Simulation summary

Crystal; Space group; Theory; Remark; Energy of mixing from InP and InAs in the P63mc structure [meV/atom]
monoclinic ordered InAs0.75P0.25; #8; optB86b-vdW; doubtful: it includes the strain energy of another functional's geometry; 4.931